| Crystal | Space group | System | Theory | Remark | Result |
|---|---|---|---|---|---|
| α-quartz SiO2 | P3221 | B on Si's site next to interstitial Na, charge 0, C1 symmetry, local vibrational mode: the 3rd highest of 3, in a phonon gap | r2SCAN | may lie within the host's longitudinal optical band | mode kinetic energy fraction on the defect B 0.65; mode KE fraction on one nearby Si 0.10; mode kinetic energy fraction on O at 1.45 Å from the defect's B 0.04; mode kinetic energy fraction on O at 1.50 Å from the defect's B 0.03; mode kinetic energy fraction on O at 1.51 Å from the defect's B 0.02; mode kinetic energy fraction on O at 1.43 Å from the defect's B 0.02 |
| clean Si-Co-Si trilayer-terminated CoSi2(111) | - | surface Si atom (bonded to 3 Co and 2 Si, and to Ta of the adsorbate; 0.1 Å above the adsorbate-free surface's top heavy atom) beside reacted Ta(NMe2)5 (split into C8H24N4Ta (on Co and Si) and C2H6N (on Si)), at a coverage of 0.91/nm² | PBEsol ΔSCF on r2SCAN+rVV10 geometries | its lab check passed, but had no case like this; other products may be lower | EB(Si 2p3/2) (EF = 0, calibrated to one experimental line) 98.99 eV; binding energy offset of the silicon 2p3/2 photoemission peak from the substrate's own peak -0.59 eV |
| equilibrium in water between reactants [WO(O2)2(OH)(H2O)]⁻ + H2O2 and products [WO(HO2)(O2)2(H2O)]⁻ + H2O | - | ligand, in any protonation state: peroxide | LC-ωPBE-D3(BJ)/SMD//B3LYP-D4 with no outer waters | not checked against measurements, and ωB97M-V/SMD's mean absolute error on binding constants is 8.1 log units; a structure keeps a stray imaginary mode | log_10 K (25 °C) -1.7 |
| C dangling bond back-bonded to three Si atoms near the SiO2/4H-SiC(11-20) interface | - | depth 0.9 Å in 4H-SiC, interface 1 | HSE06 | one site in one model; this method failed its lab check | Franck–Condon level for 0 → -1 above the valence band top of 4H-SiC 2.49 eV; lattice relaxation energy following the vertical 0 → -1 transition 0.60 eV; Franck–Condon level for -1 → 0 above the valence band top of 4H-SiC 1.27 eV; lattice relaxation energy following the vertical -1 → 0 transition 0.62 eV; configuration coordinate displacement ΔQ for the 0/-1 transition 1.3 amu^½ Å |